- monoclinic Ge2 O6 Si1 (C2/c): r²SCAN number of 4s electrons per germanium atom in filled states 0.5, occupied Ge 4s band center relative to the valence band maximum -7.70 eV, number of 4p electrons per germanium atom in filled states 1.0, occupied Ge 4p band center relative to the valence band maximum -4.21 eV, number of 3p electrons per silicon atom in filled states 0.9, occupied Si 3p band center relative to the valence band maximum -3.93 eV
- tetragonal Hf2 Ni1 Zn1 (P4/mmm): r²SCAN number of 5d electrons per hafnium atom in filled states 3.4, normalized first moment of the occupied Hf 5d projected density of states about E$_F$ -2.31 eV, number of 3d electrons per nickel atom in filled states 8.8, normalized first moment of the occupied Ni 3d projected density of states about E$_F$ -2.39 eV, number of 3d electrons per zinc atom in filled states 9.9, normalized first moment of the occupied Zn 3d projected density of states about E$_F$ -7.50 eV
- monoclinic As1 Se5 Y6 (C2/m): r²SCAN number of 4d electrons per yttrium atom in filled states 2.2, number of 4s electrons per arsenic atom in filled states 1.4, normalized first moment of the occupied As 4s projected density of states about E$_F$ -11.84 eV, number of 4p electrons per arsenic atom in filled states 3.9, normalized first moment of the occupied As 4p projected density of states about E$_F$ -3.68 eV, number of 4p electrons per selenium atom in filled states 4.6
- CaFe2O4-type CaCo$_2$O$_4$: r2SCAN+U number of 3d electrons per cobalt atom in filled states 7.2, occupied Co 3d band center relative to the valence band maximum -2.32 eV, number of 2p electrons per oxygen atom in filled states 5.1, occupied O 2p band center relative to the valence band maximum -3.39 eV
- monoclinic Cs1 H4 Rh1 (C2/c): r²SCAN number of 5p electrons per cesium atom in filled states 6.0, occupied Cs 5p band center relative to the valence band maximum -8.90 eV, number of 4d electrons per rhodium atom in filled states 8.3, occupied Rh 4d band center relative to the valence band maximum -2.16 eV, number of 1s electrons per hydrogen atom in filled states 1.2, occupied H 1s band center relative to the valence band maximum -3.70 eV
- Sr2Mg5In3 (Ibam): r²SCAN number of 5s electrons per indium atom in filled states 1.6, normalized first moment of the occupied In 5s projected density of states about E$_F$ -5.41 eV, number of 5p electrons per indium atom in filled states 3.6, normalized first moment of the occupied In 5p projected density of states about E$_F$ -1.58 eV
- orthorhombic Ag2 Au10 Sr1 (Fmmm): r²SCAN number of 4d electrons per silver atom in filled states 9.8, normalized first moment of the occupied Ag 4d projected density of states about E$_F$ -4.79 eV, number of 5d electrons per gold atom in filled states 9.8, normalized first moment of the occupied Au 5d projected density of states about E$_F$ -4.16 eV
- monoclinic Pd8 Pt2 Sn1 (C2/m): r²SCAN number of 5p electrons per tin atom in filled states 2.4, normalized first moment of the occupied Sn 5p projected density of states about E$_F$ -4.27 eV
- monoclinic Ac1 Ce5 N6 (C2/m): r²SCAN number of 5f electrons per actinium atom in filled states 0.3, normalized first moment of the occupied Ac 5f projected density of states about E$_F$ -2.68 eV, number of 2p electrons per nitrogen atom in filled states 3.9, normalized first moment of the occupied N 2p projected density of states about E$_F$ -2.76 eV
- orthorhombic Au4 Si4 Y3 (Immm): r²SCAN number of 4d electrons per yttrium atom in filled states 2.2, normalized first moment of the occupied Y 4d projected density of states about E$_F$ -3.03 eV, number of 5d electrons per gold atom in filled states 9.6, normalized first moment of the occupied Au 5d projected density of states about E$_F$ -5.71 eV, number of 3p electrons per silicon atom in filled states 3.2, normalized first moment of the occupied Si 3p projected density of states about E$_F$ -3.62 eV
- orthorhombic Ba3 Ga4 Pt4 (Cmcm): r²SCAN number of 5p electrons per barium atom in filled states 6.0, normalized first moment of the occupied Ba 5p projected density of states about E$_F$ -13.92 eV, number of 5d electrons per platinum atom in filled states 9.2, normalized first moment of the occupied Pt 5d projected density of states about E$_F$ -3.16 eV, number of 4s electrons per gallium atom in filled states 1.3, normalized first moment of the occupied Ga 4s projected density of states about E$_F$ -6.41 eV
- orthorhombic Al1 Cl4 Tl1 (Pnma): r2SCAN+rVV10 number of 6s electrons per thallium atom in filled states 2.0, occupied Tl 6s band center relative to the valence band maximum -2.44 eV, number of 6p electrons per thallium atom in filled states 0.6, number of 3p electrons per aluminum atom in filled states 1.5, number of 3p electrons per chlorine atom in filled states 5.5, occupied Cl 3p band center relative to the valence band maximum -1.56 eV
- tetragonal Ir1 Nb1 Ru2 (P4/mmm): r²SCAN number of 4d electrons per niobium atom in filled states 4.1, normalized first moment of the occupied Nb 4d projected density of states about E$_F$ -3.03 eV, number of 4d electrons per ruthenium atom in filled states 7.2, normalized first moment of the occupied Ru 4d projected density of states about E$_F$ -2.66 eV, number of 5d electrons per iridium atom in filled states 7.8, normalized first moment of the occupied Ir 5d projected density of states about E$_F$ -3.34 eV
- monoclinic In2 S3 Zr1 (P2$_1$/m): r2SCAN+rVV10 number of 5s electrons per indium atom in filled states 1.6, occupied In 5s band center relative to the valence band maximum -3.81 eV, number of 5p electrons per indium atom in filled states 1.2, number of 4d electrons per zirconium atom in filled states 2.6, number of 3p electrons per sulfur atom in filled states 4.6, occupied S 3p band center relative to the valence band maximum -3.64 eV
- cubic Au1 In1 Pt1 Rh1 (F$\bar{4}$3m): r²SCAN number of 5s electrons per indium atom in filled states 1.2, normalized first moment of the occupied In 5s projected density of states about E$_F$ -6.44 eV, number of 5p electrons per indium atom in filled states 2.1, normalized first moment of the occupied In 5p projected density of states about E$_F$ -4.09 eV
- Y2Ni5Ge3 (Cmc21): r²SCAN number of 4d electrons per yttrium atom in filled states 2.2, normalized first moment of the occupied Y 4d projected density of states about E$_F$ -2.61 eV, number of 3d electrons per nickel atom in filled states 8.9, normalized first moment of the occupied Ni 3d projected density of states about E$_F$ -2.05 eV, number of 4s electrons per germanium atom in filled states 1.4, normalized first moment of the occupied Ge 4s projected density of states about E$_F$ -9.46 eV
- V12CoSn3 (Pmmm): r²SCAN number of 5p electrons per tin atom in filled states 3.3, normalized first moment of the occupied Sn 5p projected density of states about E$_F$ -3.51 eV
- rhombohedral Cu1 Ga1 Pd1 Sr1 (R3m): r²SCAN number of 4p electrons per gallium atom in filled states 2.8, normalized first moment of the occupied Ga 4p projected density of states about E$_F$ -2.64 eV
- trirutile CoTa$_2$O$_6$: r2SCAN+U number of 3d electrons per cobalt atom in filled states 7.1, occupied Co 3d band center relative to the valence band maximum -2.33 eV, number of 5d electrons per tantalum atom in filled states 2.3, occupied Ta 5d band center relative to the valence band maximum -4.38 eV, number of 2p electrons per oxygen atom in filled states 5.0, occupied O 2p band center relative to the valence band maximum -3.05 eV
- tetragonal Nb1 Ru1 Ta2 (P4/mmm): r²SCAN number of 5d electrons per tantalum atom in filled states 3.8, normalized first moment of the occupied Ta 5d projected density of states about E$_F$ -2.54 eV, number of 4d electrons per niobium atom in filled states 4.3, normalized first moment of the occupied Nb 4d projected density of states about E$_F$ -2.07 eV, number of 4d electrons per ruthenium atom in filled states 7.3, normalized first moment of the occupied Ru 4d projected density of states about E$_F$ -3.21 eV
- Yb2Cu2Al (Immm): r²SCAN number of 5d electrons per ytterbium atom in filled states 1.9, normalized first moment of the occupied Yb 5d projected density of states about E$_F$ -2.62 eV, number of 4f electrons per ytterbium atom in filled states 13.7, normalized first moment of the occupied Yb 4f projected density of states about E$_F$ -0.35 eV, number of 3d electrons per copper atom in filled states 9.7, normalized first moment of the occupied Cu 3d projected density of states about E$_F$ -3.34 eV
- monoclinic As1 Ba1 Bi1 Pd2 (P2$_1$/m): r²SCAN number of 5p electrons per barium atom in filled states 6.0, normalized first moment of the occupied Ba 5p projected density of states about E$_F$ -13.49 eV, number of 4d electrons per palladium atom in filled states 9.3, normalized first moment of the occupied Pd 4d projected density of states about E$_F$ -3.06 eV, number of 6s electrons per bismuth atom in filled states 1.8, normalized first moment of the occupied Bi 6s projected density of states about E$_F$ -11.18 eV
- Ti3Pt4As4 (I-42m): r²SCAN number of 3d electrons per titanium atom in filled states 2.8, occupied Ti 3d band center relative to the valence band maximum -2.27 eV, number of 5d electrons per platinum atom in filled states 8.8, occupied Pt 5d band center relative to the valence band maximum -4.11 eV, number of 4s electrons per arsenic atom in filled states 1.7, occupied As 4s band center relative to the valence band maximum -11.43 eV
- triclinic Ir1 Mo2 Rh9 (P$\bar{1}$): r²SCAN number of 4d electrons per molybdenum atom in filled states 5.0, normalized first moment of the occupied Mo 4d projected density of states about E$_F$ -3.25 eV, number of 4d electrons per rhodium atom in filled states 8.2, normalized first moment of the occupied Rh 4d projected density of states about E$_F$ -3.08 eV, number of 5d electrons per iridium atom in filled states 7.8, normalized first moment of the occupied Ir 5d projected density of states about E$_F$ -3.65 eV
- orthorhombic In5 Ni2 Y1 (Immm): r²SCAN number of 4d electrons per yttrium atom in filled states 1.9, normalized first moment of the occupied Y 4d projected density of states about E$_F$ -2.13 eV, number of 3d electrons per nickel atom in filled states 9.0, normalized first moment of the occupied Ni 3d projected density of states about E$_F$ -1.84 eV, number of 5s electrons per indium atom in filled states 1.1, normalized first moment of the occupied In 5s projected density of states about E$_F$ -6.10 eV
- monoclinic La6 Sb1 Se5 (C2/m): r2SCAN+rVV10 number of 5d electrons per lanthanum atom in filled states 2.1, number of 4f electrons per lanthanum atom in filled states 0.2, normalized first moment of the occupied La 4f projected density of states about E$_F$ -2.21 eV, number of 5s electrons per antimony atom in filled states 1.4, normalized first moment of the occupied Sb 5s projected density of states about E$_F$ -9.44 eV, number of 5p electrons per antimony atom in filled states 3.7
- monoclinic Cl1 O3 Sm1 Ti1 (C2/m): r²SCAN number of 5d electrons per samarium atom in filled states 1.2, occupied Sm 5d band center relative to the valence band maximum -2.26 eV, number of 3d electrons per titanium atom in filled states 1.9, occupied Ti 3d band center relative to the valence band maximum -2.62 eV, number of 2p electrons per oxygen atom in filled states 4.9, occupied O 2p band center relative to the valence band maximum -1.71 eV
- rhombohedral P1 S3 Sc8 Se4 (R$\bar{3}$m): r²SCAN number of 3p electrons per sulfur atom in filled states 4.7, normalized first moment of the occupied S 3p projected density of states about E$_F$ -5.76 eV
- tetragonal Cu3 Pt1 Sb4 Sr2 (P$\bar{4}$m2): r²SCAN number of 5d electrons per platinum atom in filled states 9.3, normalized first moment of the occupied Pt 5d projected density of states about E$_F$ -3.32 eV, number of 3d electrons per copper atom in filled states 9.8, normalized first moment of the occupied Cu 3d projected density of states about E$_F$ -3.33 eV, number of 5s electrons per antimony atom in filled states 1.7, normalized first moment of the occupied Sb 5s projected density of states about E$_F$ -9.77 eV
- monoclinic K1 N1 O2 (Cm): r²SCAN number of 3p electrons per potassium atom in filled states 6.0, occupied K 3p band center relative to the valence band maximum -12.15 eV, number of 2p electrons per nitrogen atom in filled states 2.5, occupied N 2p band center relative to the valence band maximum -5.98 eV, number of 2p electrons per oxygen atom in filled states 4.5, occupied O 2p band center relative to the valence band maximum -3.68 eV
- triclinic (C$_{12}$H$_{14}$N$_2$)Cl$_2$ (P$\bar{1}$): r2SCAN+rVV10 number of 3p electrons per chlorine atom in filled states 5.7, occupied Cl 3p band center relative to the valence band maximum -0.32 eV
- orthorhombic Se2 V1 (Cmce): r2SCAN+rVV10 number of 3d electrons per vanadium atom in filled states 3.8, occupied V 3d band center relative to the valence band maximum -2.15 eV, number of 4p electrons per selenium atom in filled states 4.4, occupied Se 4p band center relative to the valence band maximum -3.00 eV